Simulation summary

According to r2SCAN, La4FeIr5 (space group Pmna) has a formation energy of -0.65 eV atom⁻¹. At the RPBE level, the (001) surface of YPt3Cu6Au3 (space group Imm2) (remark: relaxed again to a volume 11% larger than its try's) shows an energy of oxygen adsorption with the revised Perdew–Burke–Ernzerhof (RPBE) functional of 0.56 eV, an E_ads of CO (RPBE) of -1.35 eV and a RPBE ΔΔE_ads (O − CO) of 1.92 eV. According to r2SCAN, Ru2PtGa4 (space group I4/mmm, tetragonal) has a magnetic moment of 0.00 μ_B/atom. At the r2SCAN level, KAl3O5 (space group P2_12_12_1, orthorhombic) shows a modulus of rigidity of 47 GPa and a Young modulus of 123 GPa. At the r2SCAN+rVV10 level, monoclinic indium monoselenide shows a modulus of rigidity of 18 GPa and a Young modulus of 46 GPa. According to HSE06, Li3CuGa4Si8O24 (space group P1, triclinic) has a calculated band gap with SOC of 3.39 eV. According to r2SCAN, the (111) surface of TiGeAs (space group P4/nmm, tetragonal) has a surface energy per unit area of 1.07 J m⁻². According to r2SCANh, Rb4La4Ta7TcO28 (space group Cm, monoclinic) has a magnetic moment of 0.00 μ_B/atom.